Simulation summary

According to r2SCAN, double perovskite Sr2AlTaO6 (Fm-3m) has a ρ<sub>calc</sub> of 6.74 g/cm3, an energy above the lowest-energy combination of other phases of -55 meV/atom and an energy of cohesion of 6.59 eV atom⁻¹.
At the r2SCAN level, gadolinium oxide (P-1, No. 2) shows a ρ<sub>calc</sub> of 8.34 g/cm3, an energy above the lowest-energy combination of other phases of 30 meV/atom and an energy of cohesion of 7.00 eV atom⁻¹. When Gd2O3 (Ia-3) is measured, the density is 7.407 g/cm³ (291 K, pycnometry).
At the r2SCAN+rVV10 level, BaLiSb (P6<sub>3</sub>/mmc, No. 194) shows a ρ<sub>calc</sub> of 4.66 g/cm3, an energy above the lowest-energy combination of other phases of -69 meV/atom and an energy of cohesion of 3.36 eV atom⁻¹.
At the r2SCAN level, ULi<sub>3</sub>O<sub>3</sub>N (Immm, No. 71) shows a ρ<sub>calc</sub> of 6.43 g/cm3 and an energy of cohesion of 5.29 eV atom⁻¹.
According to PBEsol, GaSc<sub>2</sub>N (P6<sub>3</sub>/mmc, No. 194) has a ρ<sub>calc</sub> of 4.68 g/cm3, an energy above the lowest-energy combination of other phases of 65 meV/atom and a N(E<sub>F</sub>) of 0.53 per eV per atom.
According to r2SCAN, Zr<sub>5</sub>C<sub>4</sub>N (R-3m, No. 166) has a ρ<sub>calc</sub> of 6.67 g/cm3, an energy above the lowest-energy combination of other phases of 10 meV/atom, an energy of cohesion of 7.58 eV atom⁻¹ and a N(E<sub>F</sub>) of 0.16 per eV per atom.
At the r2SCAN level, Ba3Ta2O7 (I4/mmm) shows a ρ<sub>calc</sub> of 8.15 g/cm3, an energy of cohesion of 6.58 eV atom⁻¹ and a N(E<sub>F</sub>) of 0.23 per eV per atom.
According to r2SCAN, In<sub>11</sub>AuRb<sub>8</sub> (P6<sub>3</sub>/m, No. 176) has a ρ<sub>calc</sub> of 4.40 g/cm3, an energy above the lowest-energy combination of other phases of 0 meV/atom and an energy of cohesion of 2.07 eV atom⁻¹.
According to r2SCAN, InAgBaTe<sub>2</sub> (R3m, No. 160) has a ρ<sub>calc</sub> of 5.59 g/cm3, an energy above the lowest-energy combination of other phases of 115 meV/atom and an energy of cohesion of 3.30 eV atom⁻¹.
According to r2SCAN+rVV10, rubidium tin trichloride (Pnma, No. 62) has a ρ<sub>calc</sub> of 3.56 g/cm3, an energy above the lowest-energy combination of other phases of 1 meV/atom and an energy of cohesion of 3.33 eV atom⁻¹.
At the r2SCAN+D4 level, antimony trisulfide (R-3m, No. 166) shows a ρ<sub>calc</sub> of 4.60 g/cm3 and an energy above the lowest-energy combination of other phases of 77 meV/atom. As measured, Sb2S3 (Pnma) has a density of 4.6 g/cm³ (293 K).
At the r2SCAN level, RbTaTeO6 (Imma) shows a ρ<sub>calc</sub> of 6.00 g/cm3, an energy above the lowest-energy combination of other phases of -87 meV/atom and an energy of cohesion of 5.25 eV atom⁻¹.
According to PBEsol, Pd<sub>2</sub>NbZr<sub>3</sub>N (Fd-3m, No. 227) has a ρ<sub>calc</sub> of 8.62 g/cm3, an energy above the lowest-energy combination of other phases of 39 meV/atom and a N(E<sub>F</sub>) of 1.11 per eV per atom.
According to HSE06, Al<sub>2</sub>Ga<sub>2</sub>Au<sub>3</sub>CuTe<sub>8</sub> (P2, No. 3) has a ρ<sub>calc</sub> of 5.97 g/cm3 and an energy above the lowest-energy combination of other phases of 32 meV/atom.
At the r2SCAN level, Co<sub>2</sub>Fe<sub>19</sub>Ta<sub>19</sub>Zr<sub>2</sub>Sr<sub>8</sub>Sb<sub>21</sub>S<sub>8</sub> (P3m1, No. 156) shows a ρ<sub>calc</sub> of 9.01 g/cm3, an energy above the lowest-energy combination of other phases of 30 meV/atom, an energy of cohesion of 5.12 eV atom⁻¹ and a N(E<sub>F</sub>) of 0.05 per eV per atom.
According to r2SCAN, IrTl<sub>2</sub>LiO<sub>6</sub> (P2<sub>1</sub>/c, No. 14) has a ρ<sub>calc</sub> of 9.82 g/cm3, an energy above the lowest-energy combination of other phases of 30 meV/atom, an energy of cohesion of 4.01 eV atom⁻¹ and a N(E<sub>F</sub>) of 0.07 per eV per atom.
At the r2SCAN level, La<sub>4</sub>BaSi<sub>3</sub>O<sub>13</sub> (P2<sub>1</sub>/m, No. 11) shows a ρ<sub>calc</sub> of 5.34 g/cm3, an energy above the lowest-energy combination of other phases of 9 meV/atom and an energy of cohesion of 6.81 eV atom⁻¹.
At the r2SCAN level, PbPt<sub>2</sub>Dy<sub>2</sub> (P4/mbm, No. 127) shows a ρ<sub>calc</sub> of 13.78 g/cm3 and a N(E<sub>F</sub>) of 0.434 per eV per atom.
According to r2SCAN, Ca<sub>9</sub>N (P-3m1, No. 164) (spin polarisation off) has a ρ<sub>calc</sub> of 1.71 g/cm3 and a N(E<sub>F</sub>) of 0.979 per eV per atom.
At the r2SCANh level, Mn2ZnAl6Sb6Te3 (R3) shows a ρ<sub>calc</sub> of 4.50 g/cm3 and an energy above the lowest-energy combination of other phases of 26 meV/atom.
At the r2SCAN+rVV10 level, Bi<sub>3</sub>ThYTe (P4/nmm, No. 129) (spin polarisation off) shows a ρ<sub>calc</sub> of 9.69 g/cm3, an energy of cohesion of 4.41 eV atom⁻¹ and a N(E<sub>F</sub>) of 0.228 per eV per atom.
According to r2SCAN, TaLa<sub>3</sub>O<sub>7</sub> (Pnma, No. 62) has a ρ<sub>calc</sub> of 7.09 g/cm3, an energy above the lowest-energy combination of other phases of -53 meV/atom and an energy of cohesion of 7.25 eV atom⁻¹.
According to r2SCAN+rVV10, AcSbTe (P4/nmm, No. 129) has a ρ<sub>calc</sub> of 7.81 g/cm3, an energy above the lowest-energy combination of other phases of 13 meV/atom, an energy of cohesion of 4.53 eV atom⁻¹ and a N(E<sub>F</sub>) of 0.18 per eV per atom.
At the r2SCAN level, NiCo (Pmma, No. 51) shows a ρ<sub>calc</sub> of 9.21 g/cm3, an energy above the lowest-energy combination of other phases of -9 meV/atom, an energy of cohesion of 4.69 eV atom⁻¹ and a N(E<sub>F</sub>) of 0.54 per eV per atom.
According to PBEsol, Ag<sub>2</sub>LiGe (Fm-3m, No. 225) has a ρ<sub>calc</sub> of 7.85 g/cm3, an energy above the lowest-energy combination of other phases of -9 meV/atom and a N(E<sub>F</sub>) of 0.24 per eV per atom.
At the r2SCAN level, InPtNa<sub>2</sub> (F-43m, No. 216) shows a ρ<sub>calc</sub> of 7.55 g/cm3, an energy above the lowest-energy combination of other phases of 78 meV/atom, an energy of cohesion of 2.86 eV atom⁻¹ and a N(E<sub>F</sub>) of 0.41 per eV per atom.
At the r2SCAN+U level, CuGdLaO<sub>4</sub> (Pbcm, No. 57) shows a ρ<sub>calc</sub> of 7.59 g/cm3 and an energy above the lowest-energy combination of other phases of 10 meV/atom.
According to r2SCAN, Pb3(AsO4)2 (C2/c) (no spin) has a ρ<sub>calc</sub> of 7.45 g/cm3 and an energy of cohesion of 4.29 eV atom⁻¹. In experiments on Pb3(AsO4)2 (phase not stated), the density is 7.8 g/cm³ (given as specific gravity).
At the r2SCAN+rVV10 level, Zr3Pb (Pm-3m) shows a ρ<sub>calc</sub> of 8.84 g/cm3, an energy above the lowest-energy combination of other phases of 29 meV/atom, an energy of cohesion of 5.50 eV atom⁻¹ and a N(E<sub>F</sub>) of 1.04 per eV per atom.
According to r2SCAN+U, CuErO<sub>2</sub> (R-3m, No. 166) has a ρ<sub>calc</sub> of 7.35 g/cm3 and an energy above the lowest-energy combination of other phases of 21 meV/atom.
According to r2SCAN, Sc<sub>15</sub>La<sub>17</sub>O<sub>48</sub> (P-1, No. 2) has a ρ<sub>calc</sub> of 5.82 g/cm3, an energy above the lowest-energy combination of other phases of 21 meV/atom and an energy of cohesion of 7.10 eV atom⁻¹.
According to r2SCAN+U+rVV10, CuCOPF<sub>6</sub> (P2<sub>1</sub>3, No. 198) has a ρ<sub>calc</sub> of 2.56 g/cm3 and an energy above the lowest-energy combination of other phases of 83 meV/atom.